Simulation summary

rev-vdW-DF2 predicts that the reaction MoO(CH3)Cl2* → MoOCl2* + CH3* on Mo(110) (remark: this method puts whole depositions too far uphill; a bond is so stretched that an adsorbate may be little more than its pieces) has a reaction energy (each species adsorbed separately) of -0.40 eV.